Simulation summary

Q: What does DFT (r2SCAN) give for the (11-1) surface of RhSb2 (P21/c)?
A: The surface formation energy is 1.16 J m⁻².

Q: What does hybrid DFT (HSE06) give for CaCeReH6 (F-43m, no. 216)?
A: The average volume per atom is 11.0 Å3/atom.

Q: What does DFT (r2SCAN) give for the (11-2) Ta11WSi24 surface (C2, no. 5)?
A: The surface formation energy is 2.10 J m⁻².

Task: estimate the r2SCAN+rVV10 result for the (101) Sr5Au2O8 surface (I4/mmm, no. 139).
Answer: E_vac − E_VBM 4.78 eV

Q: What does DFT (r2SCAN) give for LuZr5Ge4 (P4/m, no. 83)?
A: The G-modulus is 80 GPa and the Young's modulus (Y) is 197 GPa.

Q: What does GW (G₀W₀@r2SCAN) give for Ga2GeTe (I-42d) (start: r²SCAN)?
A: The theoretical E_g is 1.18 eV.

Task: estimate the hybrid DFT (HSE06) result for alpha-CdSO4.
Answer: theoretical E_g 5.33 eV

Task: estimate the derived from HSE06, and from the study of doping limits (r2SCAN, against HSE06's band edges) result for HfSnO4 (Cmmm, no. 65).
Answer: energy difference between the n-type and p-type doping limits 3.93 eV